DFT results

MgLa₂CrO₆ in R3̄ by r²SCAN -> DOS near E_F (about ±0.2 eV) 0.509 states/eV per atom, spin polarisation near the Fermi level 100 %, maximum atom-resolved spin moment 2.040 μB
Al2GeS in I-42d by MACE-MPA-0 (machine-learned potential) (remark: without LO-TO splitting) -> maximum zone-center phonon frequency (no LO-TO splitting) 378 cm-1
ordered SrS₀.₂Se₀.₈ in Immm by r²SCAN -> ΔE_f -2.39 eV per atom
Ca₂Ag₇AuP₄ in Pm, +1.2% biaxial strain in the (001) plane by mBEEF -> DOS near E_F (about ±0.4 eV) 0.147 states/eV per atom